When Sc2Rh4GeSi (Amm2) is calculated with DFT (r2SCAN), the stiffness coefficient c11 is 352 GPa, the stiffness coefficient c12 is 119 GPa, the stiffness coefficient c13 is 135 GPa, the stiffness coefficient c22 is 227 GPa, the stiffness coefficient c23 is 128 GPa and the stiffness coefficient c33 is 250 GPa.
When CsInH₂P₂O₈ (P2₁/c) is calculated with DFT (r2SCAN), the computed E_g (direct) is 4.98 eV.
We ran DFT (r2SCAN) on Sn₅Pd₄Mg (C2/m) and found that its partial DOS of Pd 4d states at E_F per eV and Pd atom is 0.19, its partial DOS of Sn 5s states at E_F per eV and Sn atom is 0.13 and its partial DOS of Sn 5p states at E_F per eV and Sn atom is 0.35.
When Al₆Pd₅Mg (Cmmm) is calculated with DFT (r2SCAN), the nearest-neighbour Pd–Al distance is 2.58 Å and the nearest-neighbour Mg–Al distance is 2.74 Å.